Calculated properties

Compound & Symmetry & Method & Density [g/cm³] & Energy above competing phases [meV/atom] & Cohesive energy [eV/atom] \\
\hline
Na$_2$Zn$_{11}$S$_{12}$ & P$\bar{4}$m2 & r²SCAN+rVV10 & 3.96 & 14 & 3.31 \\